DFT results

When the gas-phase reaction SnH3(OMe) → SnH4 + HCHO is calculated with ωB97M-V//PBE0-D3(BJ) (remark: not checked against measurements), the one-step activation enthalpy at 298 K is 227.3 kJ/mol, the single-step barrier height in Gibbs free energy at 298 K and 1 bar is 230 kJ/mol, the single-step barrier height in Gibbs free energy at 500 K and 1 bar is 231 kJ/mol and the single-step barrier height in Gibbs free energy at 700 K and 1 bar is 233 kJ/mol.

We ran r²SCAN-D4//PBE0-D3(BJ) on the gas-phase reaction ZnH(OEt) → Zn + EtOH (remark: not checked against measurements) and found that its one-step activation enthalpy at 298 K is 246.1 kJ/mol.

When the gas-phase reaction Zr(NEt2)4 → ZrH(NEt2)3 + EtN=CHMe is calculated with r²SCAN-D4//PBE0-D3(BJ) (remark: not checked against measurements; the saddle lies below the separated products), the one-step activation enthalpy at 298 K is 155.2 kJ/mol.

We ran PW6B95-D3(BJ)//ωB97X-D3(BJ) on the gas-phase protolysis CoCp(CO)2 + HI → CoI(CO)2 + CpH (remark: the same calculation in ωB97M-V missed its lab check on activation energies) and found that its H(TS) − H(separated reactants) at 298 K on the singlet (S = 0) surface is 84.6 kJ/mol.

When the gas-phase reaction MoH2Cp2 → MoCp2 + H2 is calculated with RPBE//ωB97M-V (remark: the same calculation in ωB97M-V missed its lab check on main-group barriers; a bond opens before this saddle, over an unknown barrier; the products need a change of spin), the ΔH‡(298 K), single step is 140.0 kJ/mol.

We ran ωB97M-V//PBE0-D3(BJ) on the gas-phase reaction Ge(NEt2)4 → GeH(NEt2)3 + EtN=CHMe (remark: not checked against measurements) and found that its one-step activation enthalpy at 298 K is 292.8 kJ/mol, its single-step barrier height in Gibbs free energy at 298 K and 1 bar is 294 kJ/mol, its single-step barrier height in Gibbs free energy at 500 K and 1 bar is 295 kJ/mol and its single-step barrier height in Gibbs free energy at 700 K and 1 bar is 295 kJ/mol.

When the gas-phase reaction ZrCp2Me2 + NH3 → ZrCpMe2(NH2) + CpH is calculated with r²SCAN-D4//PBE0-D3(BJ) (remark: not checked against measurements; the barrier from the reactants' complex may be much higher), the enthalpy of activation at 298 K (one step, relative to separated reactants) is 131.8 kJ/mol.

When the gas-phase reaction Zn(N(CH3)2)(C2H5) → ZnH(N(CH3)2) + C2H4 is calculated with r²SCAN+rVV10//PBE0-D3(BJ) (remark: the same calculation in ωB97M-V missed its lab check on main-group barriers), the ΔH‡(298 K), single step is 183.8 kJ/mol.

We ran r²SCAN-D4//ωB97X-D3(BJ) on the gas-phase silylation SiH3N(CH3)2 + SiH4 → CH3N(CH3)SiH2SiH3 + H2 (remark: not checked against measurements) and found that its H(TS) − H(separated reactants) at 298 K on the singlet (S = 0) surface is 196.4 kJ/mol.

We ran PW6B95-D3(BJ)//ωB97X-D3(BJ) on the vapor-phase oxidative addition reaction between Ir(acac)(CO)₂ and CH₄ yielding IrH(acac)(CH₃)(CO)₂ (acac: acetylacetonate) (remark: the same calculation in ωB97M-V missed its lab check on activation energies) and found that its H(TS) − H(separated reactants) at 298 K on the singlet (S = 0) surface is 178.4 kJ/mol.

We ran PBE0-D3(BJ) on the gas-phase reaction Si2Cl6 + HF → SiFCl3 + SiHCl3 (remark: not checked against measurements; the barrier from the reactants' complex may be much higher) and found that its enthalpy of activation at 298 K (one step, relative to separated reactants) is 167.2 kJ/mol and its ΔS‡ (298 K, 1 bar), one step, relative to separated reactants is -136 J/(mol K).

When the gas-phase reaction Si(OCH3)3(CH2CH2CH3) + Si(OH)(NH2)3 → Si(NH2)3(OSi(OCH3)2(CH2CH2CH3)) + CH3OH (second reactant: a molecular model of a silanol on nitride; surface modeled: silicon nitride) is calculated with r²SCAN-D4//ωB97X-D3(BJ) (remark: not checked against measurements), the H(TS) − H(separated reactants) at 298 K on the singlet (S = 0) surface is 62.0 kJ/mol.

We ran CCSD(T)//PBE0-D3(BJ) on the gas-phase reaction AlH2(CH3) → AlH + CH4 (remark: the same calculation in ωB97M-V missed its lab check on main-group barriers) and found that its ΔH‡(298 K), single step is 304.4 kJ/mol.

We ran ωB97M-V//PBE0-D3(BJ) on the gas-phase reaction Sc(Me-amd)Cp2 → Sc(CH3NC(CH2)NCH3)Cp + CpH (Me-amd: N,N'-dimethylacetamidinate) (remark: this method missed its lab check on main-group barriers; the saddle lies below the separated products) and found that its ΔH‡(298 K), single step is 242.3 kJ/mol.

We ran ωB97M(2)//PBE0-D3(BJ) on the gas-phase reaction SiH3(NEt2) → SiH2 + HNEt2 (remark: not checked against measurements) and found that its one-step activation enthalpy at 298 K is 275.2 kJ/mol.

We ran PBE0-D3(BJ)//ωB97X-D3(BJ) on the gas-phase abstraction pathway from RuCl₄ + SiH₃ to RuCl₃ + SiH₃Cl (remark: the same calculation in ωB97M-V missed its lab check on activation energies; a ground state's spin is unsure) and found that its activation enthalpy at 298 K relative to the separated reactants on the doublet surface is -14.3 kJ/mol.

We ran rev-vdW-DF2//PBE0-D3(BJ) on the gas-phase reaction cod → cyclo[CH2CHCHCH2CHCHCHCH] + H2 (cod: 1,5-cyclooctadiene) (remark: the same calculation in ωB97M-V missed its lab check on main-group barriers) and found that its ΔH‡(298 K), single step is 233.0 kJ/mol.

We ran r²SCAN-D4//ωB97X-D3(BJ) on the gas-phase reaction Hf(MeCp)2(CH3)2 + cyclo[NHSiH2NHSiH2] → Hf(cyclo[NSiH2NHSiH2])(MeCp)2(CH3) + CH4 (second reactant: a molecular model of a silazane ring of two Si; surface modeled: silicon nitride) (remark: not checked against measurements; a structure keeps a stray imaginary mode) and found that its H(TS) − H(separated reactants) at 298 K on the singlet (S = 0) surface is 40.4 kJ/mol.

We ran ωB97M(2)//PBE0-D3(BJ) on the gas-phase reaction BMe3 + H2S → BMe2(SH) + CH4 (remark: not checked against measurements; the barrier from the reactants' complex may be much higher) and found that its enthalpy of activation at 298 K (one step, relative to separated reactants) is 94.5 kJ/mol.

We ran ωB97M-V//PBE0-D3(BJ) on the gas-phase reaction InH2(OMe) → InH + MeOH (remark: not checked against measurements) and found that its one-step activation enthalpy at 298 K is 186.1 kJ/mol, its single-step barrier height in Gibbs free energy at 298 K and 1 bar is 184 kJ/mol, its single-step barrier height in Gibbs free energy at 500 K and 1 bar is 183 kJ/mol and its single-step barrier height in Gibbs free energy at 700 K and 1 bar is 182 kJ/mol.

We ran CCSD(T)//ωB97X-D3(BJ) on the protolytic elimination of HCl from ZnCl₂ + HCOOH to form Zn(HCOO)Cl in the gas phase (remark: the same calculation in ωB97M-V missed its lab check on activation energies; the saddle lies below the separated products; its basis overbinds saddles with such heavy atoms, so the barrier is probably too low) and found that its H(TS) − H(separated reactants) at 298 K on the singlet (S = 0) surface is 3.7 kJ/mol.

When the gas-phase conversion of SiH(CH₃)₃ to CH₃Si(CH₃)₂SiH₃ via silylation by Si₂H₆ with release of SiH₄ is calculated with r²SCAN-D4//ωB97X-D3(BJ) (remark: not checked against measurements), the H(TS) − H(separated reactants) at 298 K on the singlet (S = 0) surface is 248.3 kJ/mol.

When the gas-phase reaction Nb(NMe2)5 + NH3 → Nb(NH2)(NMe2)4 + HNMe2 is calculated with ωB97M-V//PBE0-D3(BJ) (remark: not checked against measurements; the barrier from the reactants' complex may be much higher), the enthalpy of activation at 298 K (one step, relative to separated reactants) is 27.9 kJ/mol, the one-step free-energy barrier at T = 298 K and p = 1 bar, measured from the isolated reactants is 78 kJ/mol, the one-step free-energy barrier at T = 500 K and p = 1 bar, measured from the isolated reactants is 112 kJ/mol and the one-step free-energy barrier at T = 700 K and p = 1 bar, measured from the isolated reactants is 145 kJ/mol.

We ran rev-vdW-DF2//PBE0-D3(BJ) on the gas-phase reaction cyclo[CH(SiH3)CHCHCHCH] → cyclo[C(SiH2)CHCHCHCH] + H2 (remark: the same calculation in ωB97M-V missed its lab check on main-group barriers) and found that its ΔH‡(298 K), single step is 272.7 kJ/mol.